DFT results

1. beta-Si$_3$N$_4$ (0001) surface bearing 6.0 NH$_2$ and 6.0 NH per nm², etch step (*N)2(*NH)SiF + H2O(g) → (*N)(*NH)SiF(OH) + *NH (H2O breaking the Si-N back bond (to *N)), 1.50 nm² supercell: r2SCAN+rVV10 TS Bader partial charge on the reacting N atom -2.23 e, TS Bader partial charge on the reacting Si atom 3.26 e, TS Bader partial charge on the reacting O atom -1.34 e, TS Bader partial charge on the reacting H atom 0.51 e